Simulation summary

Within PBEsol, a neutral vacant Zn site (11-fold site) in intermetallic Ir2AuZn4 (#65) (28-atom cell) is found to have a density of states within about 0.4 eV of the Fermi level of 0.389 states/eV per atom.
Mg substituting for Ti in TiGa6 (P63/mmc) (1 in 6) was studied in r2SCAN, where its density of states within about 0.4 eV of the Fermi level equals 0.341 states/eV per atom.